α-In2Se3-structured bilayer In2S3 with cation coordination 4-6-6-4 and site sequence AbBcA BaCcB from bottom to top, under -4% biaxial strain, stacking listed bottom to top, anions in uppercase | HSE06 on r²SCAN+rVV10 geometries (remark: not checked against measurements; a layer's own planes slip at some shifts, so it may keep its form only by symmetry) | average electrostatic potential at the top-layer atoms relative to the bottom-layer atoms: 0.0 mV